First-principles data

[r2SCAN+rVV10] IrBr3Cl (Cc): plasma frequency = 0.45 eV, vF,rms = 0.80 ×10⁵ m/s, ρ0 × λ = 236 ×10⁻¹⁶ Ω m², ωp,min = 0.36 eV, ωp,max = 0.55 eV, ρ0λ along the best axis = 197 ×10⁻¹⁶ Ω m²
[r2SCAN meta-GGA] ordered ScPdGa0.5Al1.5 (Cm): plasma frequency = 3.89 eV, vF,rms = 4.88 ×10⁵ m/s, ρ0 × λ = 17.2 ×10⁻¹⁶ Ω m², ωp,min = 3.04 eV, ωp,max = 4.58 eV, ρ0λ along the best axis = 12.6 ×10⁻¹⁶ Ω m²
[r2SCAN meta-GGA] barium iridate (Cmcm): plasma frequency = 1.38 eV, vF,rms = 1.74 ×10⁵ m/s, ρ0 × λ = 49.2 ×10⁻¹⁶ Ω m², ωp,min = 0.14 eV, ωp,max = 2.05 eV, ρ0λ along the best axis = 22.0 ×10⁻¹⁶ Ω m²
[r2SCAN meta-GGA] RhNi6Mo2 (C2/m): plasma frequency = 3.37 eV, vF,rms = 2.97 ×10⁵ m/s, ρ0 × λ = 14.2 ×10⁻¹⁶ Ω m², ωp,min = 2.94 eV, ωp,max = 3.77 eV, ρ0λ along the best axis = 11.7 ×10⁻¹⁶ Ω m²
[r2SCAN meta-GGA] Ga9Ir3Ca2 (C2/c): plasma frequency = 3.31 eV, vF,rms = 4.56 ×10⁵ m/s, ρ0 × λ = 22.0 ×10⁻¹⁶ Ω m², ωp,min = 2.03 eV, ωp,max = 3.93 eV, ρ0λ along the best axis = 16.5 ×10⁻¹⁶ Ω m²
[r2SCAN meta-GGA] HoNiGe2 (Cmcm): plasma frequency = 4.58 eV, vF,rms = 5.94 ×10⁵ m/s, ρ0 × λ = 15.1 ×10⁻¹⁶ Ω m², ωp,min = 3.55 eV, ωp,max = 5.10 eV, ρ0λ along the best axis = 12.7 ×10⁻¹⁶ Ω m²
[r2SCAN meta-GGA] Ce3Al4Si6 (P-3m1): plasma frequency = 3.17 eV, vF,rms = 4.49 ×10⁵ m/s, ρ0 × λ = 24.8 ×10⁻¹⁶ Ω m², ωp,min = 1.07 eV, ωp,max = 3.80 eV, ρ0λ along the best axis = 17.7 ×10⁻¹⁶ Ω m²
[r2SCAN meta-GGA] Co2Gd2Br (P-6m2): plasma frequency = 2.45 eV, vF,rms = 2.05 ×10⁵ m/s, ρ0 × λ = 21.3 ×10⁻¹⁶ Ω m², ωp,min = 1.28 eV, ωp,max = 2.86 eV, ρ0λ along the best axis = 16.6 ×10⁻¹⁶ Ω m²
[r2SCAN meta-GGA] Ga9ScY2 (P4/mmm): plasma frequency = 6.38 eV, vF,rms = 8.27 ×10⁵ m/s, ρ0 × λ = 10.8 ×10⁻¹⁶ Ω m², ωp,min = 6.36 eV, ωp,max = 6.39 eV, ρ0λ along the best axis = 10.7 ×10⁻¹⁶ Ω m²
[r2SCAN meta-GGA] Y2Ir (Pnma): plasma frequency = 2.67 eV, vF,rms = 2.58 ×10⁵ m/s, ρ0 × λ = 19.0 ×10⁻¹⁶ Ω m², ωp,min = 1.93 eV, ωp,max = 3.51 eV, ρ0λ along the best axis = 11.5 ×10⁻¹⁶ Ω m²
[r2SCAN meta-GGA] Ni2Ca2Ge2N (C2/m): plasma frequency = 3.81 eV, vF,rms = 4.06 ×10⁵ m/s, ρ0 × λ = 14.7 ×10⁻¹⁶ Ω m², ωp,min = 2.25 eV, ωp,max = 4.55 eV, ρ0λ along the best axis = 10.8 ×10⁻¹⁶ Ω m²
[r2SCAN meta-GGA] Zr2PtGa2 (C2/m): plasma frequency = 3.12 eV, vF,rms = 2.93 ×10⁵ m/s, ρ0 × λ = 16.7 ×10⁻¹⁶ Ω m², ωp,min = 2.44 eV, ωp,max = 3.48 eV, ρ0λ along the best axis = 13.2 ×10⁻¹⁶ Ω m²
[r2SCAN meta-GGA] FeY2 (C2/m): plasma frequency = 1.83 eV, vF,rms = 2.13 ×10⁵ m/s, ρ0 × λ = 35.0 ×10⁻¹⁶ Ω m², ωp,min = 1.47 eV, ωp,max = 2.00 eV, ρ0λ along the best axis = 27.7 ×10⁻¹⁶ Ω m²
[r2SCAN meta-GGA] Ag2Ca3 (Immm): plasma frequency = 4.68 eV, vF,rms = 5.90 ×10⁵ m/s, ρ0 × λ = 14.4 ×10⁻¹⁶ Ω m², ωp,min = 3.37 eV, ωp,max = 5.32 eV, ρ0λ along the best axis = 11.9 ×10⁻¹⁶ Ω m²
[r2SCAN meta-GGA] Ga3AuZr2 (Fmmm): plasma frequency = 2.81 eV, vF,rms = 4.01 ×10⁵ m/s, ρ0 × λ = 27.5 ×10⁻¹⁶ Ω m², ωp,min = 2.01 eV, ωp,max = 3.72 eV, ρ0λ along the best axis = 17.4 ×10⁻¹⁶ Ω m²
[r2SCAN meta-GGA] Sc4SnSiN (Cmcm): plasma frequency = 2.02 eV, vF,rms = 1.98 ×10⁵ m/s, ρ0 × λ = 26.0 ×10⁻¹⁶ Ω m², ωp,min = 2.00 eV, ωp,max = 2.04 eV, ρ0λ along the best axis = 24.6 ×10⁻¹⁶ Ω m²
[r2SCAN meta-GGA] FeYC2 (Amm2): plasma frequency = 0.28 eV, vF,rms = 1.38 ×10⁵ m/s, ωp,min = 0.18 eV, ωp,max = 0.32 eV, ρ0λ along the best axis = 784 ×10⁻¹⁶ Ω m²
[r2SCAN meta-GGA] Ga4In5 (C2/m): plasma frequency = 7.06 eV, vF,rms = 10.9 ×10⁵ m/s, ρ0 × λ = 11.2 ×10⁻¹⁶ Ω m², ωp,min = 5.99 eV, ωp,max = 7.78 eV, ρ0λ along the best axis = 9.39 ×10⁻¹⁶ Ω m²
[r2SCAN meta-GGA] PtIrMgSc (F-43m): plasma frequency = 3.82 eV, vF,rms = 6.16 ×10⁵ m/s, ρ0 × λ = 22.9 ×10⁻¹⁶ Ω m²
[r2SCAN meta-GGA] Al3Fe4B2 (P4/mmm): plasma frequency = 1.88 eV, vF,rms = 2.10 ×10⁵ m/s, ρ0 × λ = 33.0 ×10⁻¹⁶ Ω m², ωp,min = 1.85 eV, ωp,max = 1.90 eV, ρ0λ along the best axis = 29.4 ×10⁻¹⁶ Ω m²
[r2SCAN+rVV10] Bi2MoS (C2/m): plasma frequency = 3.49 eV, vF,rms = 6.87 ×10⁵ m/s, ρ0 × λ = 33.3 ×10⁻¹⁶ Ω m², ωp,min = 0.93 eV, ωp,max = 5.73 eV, ρ0λ along the best axis = 13.9 ×10⁻¹⁶ Ω m²
[r2SCAN meta-GGA] Al5Pd4Ni (P4/mmm): plasma frequency = 7.37 eV, vF,rms = 9.50 ×10⁵ m/s, ρ0 × λ = 8.80 ×10⁻¹⁶ Ω m², ωp,min = 6.93 eV, ωp,max = 7.58 eV, ρ0λ along the best axis = 8.31 ×10⁻¹⁶ Ω m²
[r2SCAN meta-GGA] LaIr2P (Cmcm): plasma frequency = 3.28 eV, vF,rms = 4.88 ×10⁵ m/s, ρ0 × λ = 23.4 ×10⁻¹⁶ Ω m², ωp,min = 2.49 eV, ωp,max = 4.34 eV, ρ0λ along the best axis = 14.2 ×10⁻¹⁶ Ω m²
[r2SCAN meta-GGA] Mg5Y4 (I4/mmm): plasma frequency = 2.29 eV, vF,rms = 3.10 ×10⁵ m/s, ρ0 × λ = 32.5 ×10⁻¹⁶ Ω m², ωp,min = 2.19 eV, ωp,max = 2.47 eV, ρ0λ along the best axis = 28.0 ×10⁻¹⁶ Ω m²
[r2SCAN meta-GGA] NbScAs2 (R3m): plasma frequency = 0.64 eV, vF,rms = 2.92 ×10⁵ m/s, ρ0 × λ = 480 ×10⁻¹⁶ Ω m², ωp,min = 0.22 eV, ωp,max = 0.77 eV, ρ0λ along the best axis = 354 ×10⁻¹⁶ Ω m²
[r2SCAN meta-GGA] Pd4HfScSi2 (Amm2): plasma frequency = 3.55 eV, vF,rms = 4.48 ×10⁵ m/s, ρ0 × λ = 18.9 ×10⁻¹⁶ Ω m², ωp,min = 2.02 eV, ωp,max = 4.82 eV, ρ0λ along the best axis = 11.4 ×10⁻¹⁶ Ω m²
[r2SCAN meta-GGA] TiHf2N3 (I4/mmm): plasma frequency = 6.83 eV, vF,rms = 7.58 ×10⁵ m/s, ρ0 × λ = 8.33 ×10⁻¹⁶ Ω m², ωp,min = 3.73 eV, ωp,max = 7.95 eV, ρ0λ along the best axis = 6.38 ×10⁻¹⁶ Ω m²
[r2SCAN meta-GGA] ThTcAsN (P4/nmm): plasma frequency = 2.84 eV, vF,rms = 4.47 ×10⁵ m/s, ρ0 × λ = 28.9 ×10⁻¹⁶ Ω m², ωp,min = 0.44 eV, ωp,max = 3.46 eV, ρ0λ along the best axis = 19.4 ×10⁻¹⁶ Ω m²
[r2SCAN+rVV10] vanadium diselenide (C2/m): plasma frequency = 1.94 eV, vF,rms = 2.43 ×10⁵ m/s, ρ0 × λ = 44.0 ×10⁻¹⁶ Ω m², ωp,min = 0.40 eV, ωp,max = 2.43 eV, ρ0λ along the best axis = 26.3 ×10⁻¹⁶ Ω m²
[r2SCAN meta-GGA] Al5Rh3 (Cmmm): plasma frequency = 4.66 eV, vF,rms = 5.76 ×10⁵ m/s, ρ0 × λ = 14.4 ×10⁻¹⁶ Ω m², ωp,min = 3.95 eV, ωp,max = 5.38 eV, ρ0λ along the best axis = 11.2 ×10⁻¹⁶ Ω m²
[r2SCAN meta-GGA] PdNi4Mn (F-43m): plasma frequency = 4.83 eV, vF,rms = 3.43 ×10⁵ m/s, ρ0 × λ = 9.31 ×10⁻¹⁶ Ω m², charge-current spin polarization Pj = 39 %
[r2SCAN meta-GGA] SnCuIrMg (F-43m): plasma frequency = 6.82 eV, vF,rms = 8.58 ×10⁵ m/s, ρ0 × λ = 9.31 ×10⁻¹⁶ Ω m²